crystal & symmetry & case & theory & remark & result \\
\hline
α-cristobalite SiO$_2$(101) surface with 4.9 single silanol groups per nm² & - & band of the rock of CH3 bonded to O (6 modes per cell) at the reacting site after the step Hf-O-H* + Ti(OMe)4 → Hf-O-Ti(OMe)3* + MeOH (earlier: HfCl4 binds at O-H and loses Cl as HCl, then H2O replaces the grafted group's Cl with OH, releasing HCl (three times)), cell covering 1.6 square nanometres & GGA-PBEsol & not checked against measurements; the product may have lower forms & surface-normal component of the infrared intensity per cell 10 km/mol \\
bare TiN(100) & - & ordered monolayer of the thiol C7H8S (R-SH → RS* + ½ H2, R = benzyl), 3.2 molecules per nm², 2 per cell & BEEF-vdW on rev-vdW-DF2 geometries & not checked against measurements & SAM formation energy per molecule vs the unfunctionalized surface and gas-phase precursor (negative if exothermic) -1.25 eV; bare-substrate work function 3.14 eV \\
ZrCl4 adsorbed on bare Cu(110) & - & coverage 0.93 per nm², intact & rev-vdW-DF2 & - & min. d(Zr–Cu), adsorbate Zr to surface Cu 2.78 Å \\
amorphous Ga-Zn oxide (Ga:Zn = 1:5) & - & Zn atom (bonded to 3 O; to 4 O without the defect; 2.53 Å from the defect) at an O vacancy with one H 2.3 Å away (charge -1; as H on metal; the missing O was bonded to 2 Ga and 1 Zn; the metals nearest to the vacant site are Ga at 1.6 Å, Ga at 1.8 Å, Zn at 2.5 Å, Zn at 2.9 Å and Zn at 3.3 Å) & HSE06 on r2SCAN geometries & such values missed their lab check; a learned potential made the glass; metals trap two of the electrons, and in HSE06 such forms are almost never as stable as charge +1 & nuclear quadrupole coupling constant C_Q of ⁶⁷Zn 46.7 MHz \\
hexagonal niobium mononitride & P$\bar{6}$m2 & O at a vacancy trap on the Nb sublattice & r2SCAN+rVV10 on rescaled r2SCAN geometries & not checked against measurements & base-10 logarithm of the number of vacancies per host atom needed to bind half of the oxygen atoms at 100 °C -12.9; base-10 logarithm of the number of vacancies per host atom needed to bind half of the oxygen atoms at 400 °C -7.6; base-10 logarithm of the number of vacancies per host atom needed to bind half of the oxygen atoms at 800 °C -5.1 \\
hexagonal zirconium boride & P6/mmm & Ca diffusing by the vacancy mechanism, occupying the Zr lattice site, associated with a missing Zr atom & r²SCAN & - & Bader charge of Ca in the lowest-energy configuration 1.20 e; magnetic moment of the calcium atom in the minimum-energy configuration 0 μ_B; ΔV$_{rel}$ (ground state) 0.3 Å³; nearest calcium-boron separation in the lowest-energy state 2.57 Å; nearest calcium-zirconium separation in the lowest-energy state 3.16 Å \\
β-gallia & - & substitutional C on the O site neighboring an O vacancy (C$_\text{O}$–V$_\text{O}$), at O sites with 3 Ga neighbors (average 1.91 Å) and 4 Ga neighbors (average 2.01 Å), spin moment 0 μB in the 0 charge state and 1 μB in the -1 charge state & DD-r2SCAN & one charge is never the lowest (negative U); from an extrapolated curve; such values missed their lab check & E(q = -1, R$_{eq}$ of q = 0) − E(q = -1, R$_{eq}$ of q = -1) 3.10 eV \\
GaAl7N8 & Cm & interstitial Ar, an ordered alloy & r²SCAN & - & minimum Ar–Al interatomic distance in charge state +4 2.39 Å; minimum Ar–Al interatomic distance in charge state +2 2.24 Å; minimum Ar–N interatomic distance in charge state +1 2.08 Å; minimum Ar–Al interatomic distance in charge state 0 2.07 Å \\